Simulation summary

We ran MACE-MPA-0 (machine-learned potential) on cubic AlAgIrTa (space group No. 216) and found that its elastic modulus C11 is 161.2 GPa, its elastic modulus C12 is 200.0 GPa and its elastic modulus C44 is -39.60 GPa.
When monoclinic NiPtCo₆ (space group No. 12) is calculated with PBEsol+DMFT, the computed electronic band gap is 0.0 eV.
We ran r²SCAN+rVV10 on orthorhombic SnNiCuAg (space group No. 47) and found that its E_form is 0.1 eV atom⁻¹.
We ran optB88-vdW on orthorhombic GeS (strained +1.8% in shear between [100] and [010]) (remark: doubtful: the differences between the cells may be largely numerical noise or rounding) and found that its conduction-band effective mass is 0.29 m_e.